First-principles data

According to HSE06 (partly with r²SCAN force constants) + T-matrix and Boltzmann transport, interstitial Fe in C [Fd-3m] (charge +2, no free-carrier scattering, 1e20 defects/cm³) (remark: the same calculation in r2SCAN missed its lab check on dopants that give free carriers; from a small supercell, whose images affect the defect strongly) has a mean phonon-defect scattering rate from the force-constant change alone (4 THz) of 26 ns⁻¹, a mean phonon-defect scattering rate from the force-constant change alone (6 THz) of 900 ns⁻¹, a mean phonon-defect scattering rate from the force-constant change alone (8 THz) of 270 ns⁻¹, a mean phonon-defect scattering rate from the force-constant change alone (12 THz) of 230 ns⁻¹, a mean phonon-defect scattering rate from the force-constant change alone (16 THz) of 180 ns⁻¹ and a mean phonon-defect scattering rate from the force-constant change alone (24 THz) of 170 ns⁻¹.
According to binary-encounter-Bethe (BEB) theory on Hartree-Fock orbitals with an ωB97M-V threshold, gaseous Se(SiMe3)F (name: fluoro(trimethylsilyl)selenium) (remark: this method missed its lab check) has a peak total electron-impact ionization cross section of 16.2 Å².
According to harmonic transition-state theory on optB88-vdW//rev-vdW-DF2, the reaction Ru(CH2CHCHCH2)(PhEt)* → Ru(CH2CHCHCH2)* + PhEt* on Ru(10-15) precovered with 5.9 CO per nm² (1.69 nm² cell, PhEt: ethylbenzene) (remark: the same calculation in rev-vdW-DF2 missed its lab check on clean surfaces' barriers; any barrier to entering the layer is left out; the saddle is mainly another motion than the bond's breaking; may be too fast, as any rise to the separated fragments isn't counted) has a log10 of the reaction probability per collision from the gas (300 °C, if the layer doesn't block it) of 0.0.
According to optB88-vdW//rev-vdW-DF2, the surface reaction CH3CH2I* → C2H5* + I* on the (111) face of iridium at an initial methylcyclopentadienyl (MeCp) coverage of 1.9 nm⁻² (simulation cell of 1.61 nm² in the surface plane) (remark: the same calculation in rev-vdW-DF2 missed its lab check on clean surfaces' barriers; the clean surface's cell may differ in width; further bonds break past the saddle) has an energy of the transition state less that on the clean surface, both relative to the gas of 0.32 eV.
At the r²SCAN with HSE06 band edges level, Cl_C in B4C [Cm, No. 8] (at the 2a Wyckoff position with 4 B nearest neighbours, average distance 1.56 Å) (remark: an unsure finite-size correction; the host's gap may be too narrow) shows a transition level above valence band (+3/+2) of 1.79 eV and a transition level below conduction band (+3/+2) of 2.00 eV.
At the rev-vdW-DF2 level, interstitial N in the Mo(100) subsurface (N coverage 5.0 atoms/nm² (4 per cell), most weakly bound atom at its most stable subsurface site within 2.15 Å of the surface, the rest staying adsorbed) shows a largest displacement of a host atom (in the cell, from all its N atoms together) of 0.42 Å and a strain energy of the host lattice (in the cell, from all its N atoms together) of 2.72 eV.
At the r2SCAN level, C_Si–Ti_Si in 4H-SiC [P63mc, No. 186] (4H polytype, charge -1, C1 symmetry, local vibrational mode: the highest of 5, mostly of atoms other than the defect's C, in a phonon gap) shows a share of the mode's kinetic energy (on a C 1.66 Å from the defect's C) of 0.17, a share of the mode's kinetic energy (on a C 1.69 Å from the defect's C) of 0.16, a share of the mode's kinetic energy (on a C 1.70 Å from the defect's C) of 0.10, a share of the mode's kinetic energy (on a nearby C) of 0.07 and a share of the mode's kinetic energy (on a C 1.60 Å from the defect's C) of 0.06.
According to TASK, Hf_Si near the HfO2/Si(001) interface (2.7 Å into the Si from interface 2, the lower (001) face of Si against HfO2, at a site bonded to 4 Si) (remark: one site in one model; shallow levels aren't counted) has a stable charge across the gap of Si of 0.00 e.
At the PBEsol at r²SCAN's lattice level, Nb_Hf–H_i in monoclinic HfO2 (charge state -1, C1 symmetry) shows a bond length H-Nb (at the defect) of 1.799 Å.
At the RPBE on rescaled r²SCAN geometries level, one P atom captured by the N monovacancy in Ti2N [P42/mnm, No. 136] (phosphorus absorbed from gaseous P2 at a site bordered by 6 Ti, counting the cost of creating the vacancy by moving one N to its elemental phase) (remark: not checked against measurements) shows a solution energy (without zero-point energy) of 1.90 eV and a solution energy (with zero-point energy from r2SCAN) of 1.96 eV.
According to HISS, nitrogen substituting for oxygen near the interface of amorphous SiO2 on amorphous InGaZnO4 (5.5 Å into the amorphous SiO2 from interface 1, at a site bonded to 2 Si, Fermi level at the VBM of amorphous InGaZnO4, against N2 molecules and O2 molecules) (remark: one site in one model; includes a wider rearrangement of the stack; not converged with the cell's size; an unsure charge correction; not checked against measurements) has a formation energy (charge +5) of -0.94 eV, a formation energy (charge +4) of -0.24 eV and a formation energy (charge +3) of 0.35 eV.
At the PBEsol on r²SCAN+rVV10 geometries level, a short-circuited Pt(111)/wurtzite Al0.67Sc0.33N(0001)/Pt(111) capacitor (8 cation planes thick, ordered alloy with zigzag chains of the rarer cation, fcc Pt strained to fit the film, abrupt single-domain model, with Al in place of the metal of the electrode's first plane at its top interface) (remark: not checked against measurements; an electrode reconstructed; such voltages were far off in lab checks, mostly with the wrong sign) shows a built-in voltage (top electron barrier minus bottom, at zero displacement field) of -0.22 V.
According to r²SCAN on HSE06 geometries, Hf on Al's site next to S on N's site in wurtzite AlN [P63mc] (charge 0, spin 1, about C3v symmetry, nucleus: S with 3 Al at 2.19 Å and 1 Hf at 2.40 Å, part of the defect, 2.4 Å from the atom with the most spin) (remark: the isotropic part lacks core polarization) has an isotropic ³³S hyperfine coupling a of -14.0 MHz and an axial ³³S hyperfine coupling b (A∥ = a + 2b) of -0.66 MHz.
At the harmonic transition-state theory on r²SCAN+rVV10//rev-vdW-DF2 level, the reaction of Al(N(CH3)2)3* with NiCl2* to form Al(N(CH3)2)3Cl* and NiCl* on Al-terminated Ni2Al3(10-11) (remark: the same calculation in rev-vdW-DF2 missed its lab check on barriers) shows a log10 of the forward rate constant in s⁻¹ (200 °C, per site at unit coverages) of -2.2, a log10 of the forward rate constant in s⁻¹ (300 °C, per site at unit coverages) of 0.2, a log10 of the forward rate constant in s⁻¹ (400 °C, per site at unit coverages) of 1.9 and a log10 of the backward rate constant in s⁻¹ (300 °C, per site at unit coverages) of 4.1.
According to HSE06-D3(BJ)//r²SCAN+rVV10, the reaction O-AlMe2* + H2 → O-AlHMe* + CH4 (co-reactant's ligand exchange; following O-H* + AlMe3 → O-AlMe2* + CH4; the grafted Al is bonded to one O and one OH of the surface) on (101) surface of α-cristobalite SiO2 with 4.9 Q³ silanols per nm² (periodic cell with a 1.63 nm² cross section) has a lowest unoccupied level of the slab (after the step, with any gaseous product gone, relative to vacuum) of -1.38 eV.
At the rev-vdW-DF2 on r²SCAN+rVV10 geometries level, a single O atom on free-standing graphene with a 5-7-7-5 (Stone-Wales) defect (remark: barely checked against measurements) shows a binding energy (at its deepest site, against the free atom, positive if bound) of 3.72 eV, an energy relative to ½ O2 (at its deepest site) of -0.66 eV and an energy relative to an adatom on the pristine sheet (at its deepest site) of -1.54 eV.
At the rev-vdW-DF2 level, an ordered monolayer of the alcohol C10H5F17O (R-OH → RO* + ½ H2, R = 1H,1H,2H,2H-perfluorodecyl) on unmodified RuAl (110) surface (2.66 molecules per square nanometre, with 1 in the computational cell) (remark: this kind of calculation missed its lab check; r2SCAN+rVV10's magnetism here may be an artefact; such tilts were far too large) shows a tilt of the tails from the surface normal of 49 degrees.
At the PBEsol ΔSCF on r²SCAN+rVV10 geometries level, a surface Ti atom (bonded to 5 O, and to F of the adsorbate; 0.7 Å below the adsorbate-free surface's top heavy atom; one of 2 alike) beside intact adsorbed ClF3 on clean anatase TiO2(101) surface (θ = 0.86 nm⁻²) (remark: its lab check passed, but had no case like this; at best metastable, as a reacted form is lower; less sure for a transition metal in a compound) shows a core-level Ti 2p3/2 binding-energy shift (relative to the substrate's own line) of 0.01 eV.
At the HSE06-D3(BJ)//r²SCAN+rVV10 level, the etch step (*Ge)GeBr3 + Br(g) → *Ge• + GeBr4(g) (Br• breaking the last Ge-Ge back bond; once the site has reacted with 2 HBr) on Ge(111) with one H on each top Ge atom (lateral cell area of 1.25 nm²) (remark: not checked against measurements; its electronic state is in doubt; without the halogen atom's spin-orbit coupling) shows a reaction energy (from the separated reactants to the adsorbed products, before desorption) of -1.83 eV.
At the RPBE ΔSCF on r²SCAN+rVV10 geometries level, a Co atom (in C5H5Co; bonded to 5 C, and to 4 Al of the surface) of the adsorbed product of the step CoCp2 → Co(C5H5)* + C5H5* on adsorbate-free Al (111) facet (θ = 0.91 nm⁻²) (remark: not checked against measurements; the product may have lower forms; less sure for a transition metal in a compound) shows a core-level Co 2p3/2 binding-energy shift (relative to Co bonded to 7 C in gaseous CoCp(CO)2, after adding the adsorbate-free surface's work function) of -3.85 eV.
According to harmonic transition-state theory on rev-vdW-DF2, the reaction Ni(tmeda)(C2H4)Cl* → Ni(tmeda)Cl* + C2H4* on Ni(111) (tmeda: tetramethylethylenediamine) (remark: this method missed its lab check on barriers; the path may rise further; only an estimate, as no saddle converged; further bonds break past the saddle) has a log10 of the forward rate constant in s⁻¹ (200 °C) of 10.3, a log10 of the forward rate constant in s⁻¹ (300 °C) of 10.8, a log10 of the forward rate constant in s⁻¹ (400 °C) of 11.1 and a log10 of the backward rate constant in s⁻¹ (300 °C, per site at unit coverages) of 4.5.
At the r²SCAN+rVV10 with PBEsol's Born charges and ε∞ level, a rutile cell of 12 TiO2 formula units in which 2 Mg and 4 Sb occupy Ti sites (lowest arrangement found, stress-free, space group Pmmn, the ideal rutile cell's axes a ≤ b, single domain at 0 K and fixed strain) (remark: this method missed its lab check; undoped rutile TiO2 comes out much too soft) shows a permittivity between fields of ±1 MV/cm (along b) of 32.8, a polarization induced by 1 MV/cm (along b) of 2.82 μC/cm² and an energy density stored at 1 MV/cm (along b) of 1.41 J/cm³.
According to HSE06, Si_Hf–W_Hf in ordered Hf0.5Zr0.5O2 [Pc, No. 7] (polar orthorhombic phase, Hf and Zr in alternate (001) planes, charge -1, spin 3/2, about C1 symmetry, nucleus: Zr with 7 O at 2.05 to 2.28 Å, 3.42 Å from the atom with the most spin) (remark: hardly checked against measurements for such a metal; the isotropic part is numerically unsure by about 3 MHz; the isotropic part lacks core polarization) has an isotropic ⁹¹Zr hyperfine coupling a of -4.38 MHz.
At the r²SCAN-D4/SMD//B3LYP-D4 level, aqueous-phase Si–N bond breaking by H3PO4 in silicon nitride modeled by the Si(NH2)3-NH2 cluster (no additional explicit waters, 1 M etchant, associative pathway) (remark: this method missed its lab check; the change with temperature is unreliable; ωB97M-V's Si-N barriers are far below those from measured etch rates) shows a log10 of the Eyring rate per bond in s⁻¹ (80 °C, 1 mol/L of etchant) of 7.7 and a log10 of the Eyring rate per bond in s⁻¹ (160 °C, 1 mol/L of etchant) of 9.1.